DFT-HSE06 run on C (Fd-3m), Ru on C's site, charge +1, spin 1/2, about D2d symmetry, nucleus: C with 4 C at 1.51 to 1.56 Å, 2.58 Å from the atom with the most spin, mean of 8 alike finished: isotropic ¹³C hyperfine coupling constant = 7.01 MHz, b(¹³C) (where A∥ = a + 2b) = 1.47 MHz, integrated spin magnetization in the atom's Voronoi volume = 0.006 electrons, local s-channel spin population (PAW-sphere projection) = 0.001 electrons, p contribution to the site's PAW-sphere spin magnetisation = 0.004 electrons
DFT-HSE06 run on 4H-SiC (P63mc), F on C's site next to P on C's site, 4H polytype, charge +1, spin 1/2, on the quasi-cubic site of C and the quasi-cubic site of C, about C1 symmetry, nucleus: C with 4 Si at 1.88 to 1.89 Å, 4.95 Å from the atom with the most spin finished: isotropic ¹³C hyperfine coupling constant = 27.8 MHz, b(¹³C) (where A∥ = a + 2b) = 3.95 MHz, integrated spin magnetization in the atom's Voronoi volume = 0.036 electrons, local s-channel spin population (PAW-sphere projection) = 0.004 electrons, p contribution to the site's PAW-sphere spin magnetisation = 0.021 electrons